gas-phase dissociative electron attachment e⁻ + Zn(SiMe3)2 → Zn(SiMe3) + SiMe3⁻ / B2GP-PLYP-D3(BJ)//ωB97X-D3(BJ) (remark: not checked against measurements) / thermochemical threshold at 0 K: 1.89 eV
gas-phase dissociative electron attachment e⁻ + RuCp(SiH3)(CO)2 → RuCp(SiH3)(CO)⁻ (rearranged) + CO / B2GP-PLYP-D3(BJ)//ωB97X-D3(BJ) (remark: not checked against measurements) / thermochemical threshold at 0 K: 0.83 eV
the gas-phase dissociative electron attachment e⁻ + TiCp2Me2 → TiCp2Me⁻ + CH3 / B2GP-PLYP-D3(BJ)//ωB97X-D3(BJ) (remark: not checked against measurements) / thermochemical threshold at 0 K: 1.77 eV
gas-phase dissociative ionization e⁻ + HfEt(NMe2) → Hf(NMe2)⁺ + C2H5 + 2 e⁻ / CCSD(T)//ωB97X-D3(BJ) (remark: not checked against measurements; the spin-orbit correction may lower a closed shell slightly too much; spin-contaminated) / thermochemical threshold at 0 K: 8.78 eV
CH2⁺ + CN + 2e⁻ fragmentation channel of gas-phase CH2CN under electron impact, parent molecule: cyanomethyl radical / CCSD(T)//ωB97X-D3(BJ) (remark: not checked against measurements) / thermochemical threshold at 0 K: 16.15 eV
gas-phase dissociative ionization e⁻ + PH2(OEt) → PH2⁺ + OEt + 2 e⁻ / CCSD(T)//ωB97X-D3(BJ) (remark: not checked against measurements; a structure keeps a stray imaginary mode) / thermochemical threshold at 0 K: 13.18 eV
gas-phase electron-impact dissociative ionization e + RhH(CO) → Rh(CO)⁺ + H + 2e / PBE0-D3(BJ)//ωB97X-D3(BJ) (remark: not checked against measurements) / thermochemical threshold at 0 K: 10.50 eV
gas-phase ion-pair formation e⁻ + GaMe2(dmp) → GaMe2⁻ + dmp⁺ (rearranged) + e⁻, dmp: 3-dimethylaminopropyl / ωB97M-V//ωB97X-D3(BJ) (remark: not checked against measurements) / thermochemical threshold at 0 K: 7.80 eV
gas-phase electron-impact dissociative ionization e + SbCl5 → SbCl4⁺ + Cl + 2e / PBE0-D3(BJ)//ωB97X-D3(BJ) (remark: not checked against measurements) / thermochemical threshold at 0 K: 10.60 eV
F⁻ production by DEA to gas-phase CrF2 with CrF as the neutral fragment / B2GP-PLYP-D3(BJ)//ωB97X-D3(BJ) (remark: not checked against measurements) / thermochemical threshold at 0 K: 1.84 eV
gas-phase dissociative electron attachment e⁻ + SiH3(nBu) → SiH2(nBu) + H⁻ / CCSD(T)//ωB97X-D3(BJ) (remark: not checked against measurements) / thermochemical threshold at 0 K: 3.23 eV
gas-phase dissociative ionization e⁻ + AlMe3(OH2) → AlMe2(OH2)⁺ + CH3 + 2 e⁻ / B2GP-PLYP-D3(BJ)//ωB97X-D3(BJ) (remark: not checked against measurements) / thermochemical threshold at 0 K: 8.49 eV
F-loss channel forming CF3⁻ in DEA to gaseous CF4 / r²SCAN-D4//ωB97X-D3(BJ) (remark: not checked against measurements) / thermochemical threshold at 0 K: 3.89 eV
polar dissociation of an isolated SnF2(OH) molecule to SnF(OH)⁺ and F⁻ by electron impact / PBE0-D3(BJ)//ωB97X-D3(BJ) (remark: not checked against measurements) / thermochemical threshold at 0 K: 9.56 eV
gas-phase dissociative ionization e⁻ + Rh(thd)(CO) → Rh(thd)⁺ + CO + 2 e⁻, thd: 2,2,6,6-tetramethyl-3,5-heptanedionato / ωB97M-V//ωB97X-D3(BJ) (remark: not checked against measurements) / thermochemical threshold at 0 K: 8.85 eV
gas-phase dissociative electron attachment e⁻ + Ru(CO)(PMe3) → Ru(PMe3)⁻ + CO / B2GP-PLYP-D3(BJ)//ωB97X-D3(BJ) (remark: not checked against measurements; a ground state's spin is unsure) / thermochemical threshold at 0 K: 2.33 eV